Calculated properties

[r²SCAN+rVV10] pristine Ru(0001), Cl atom (bonded to 3 Ru of the surface) of reacted HCl (split into Cl (on Ru) and H (on Ru)), coverage 0.99 per nm² (remark: other products may be lower): minimum Cl–Ru bond distance to the substrate = 2.46 angstrom, length of the longest bond from chlorine to surface ruthenium = 2.48 angstrom, vertical distance above the highest heavy atom of the adsorbate-free surface = 1.9 angstrom